## MgCr4S8 in R-3m
HSE06 hybrid DFT results
computed bandgap E_g for a single spin orientation: 2.34 eV

## Cu2Ba5 in C2/c, monoclinic
r2SCAN meta-GGA results
Ba 5p orbital occupancy per atom: 6.0
normalized first moment of the occupied Ba 5p projected density of states about E_F: -14.49 eV
Cu 3d orbital occupancy per atom: 9.9
normalized first moment of the occupied Cu 3d projected density of states about E_F: -2.73 eV

## KCaSiO4H in P2_1, monoclinic
r2SCAN meta-GGA results
electron effective mass: 0.52 mₑ

## ordered YNi2As0.5P1.5 in P-4m2, tetragonal
r2SCAN meta-GGA results
normalized first moment of the occupied As 4p projected density of states about E_F: -5.10 eV
P 3p orbital occupancy per atom: 3.8
normalized first moment of the occupied P 3p projected density of states about E_F: -4.79 eV